Calculated properties

Crystal, Space group, Case, Functional, Result
CrPt2Pd, P4/mmm, "Co(Cr) center, 1 in every 8 substituted", r2SCAN meta-GGA, cell parameter a 3.893 angstrom; length of lattice vector c 3.882 angstrom; average nearest-neighbor distance at the 12-coordinate dopant site 2.738 angstrom; ΔV/V (per-atom volumes) -0.179 %
Ti6N, P-31m, "neutral V(N) center, simulation box of 28 atoms", DFT-LDA, DOS within ~0.4 eV of E_F 1.061 states/eV per atom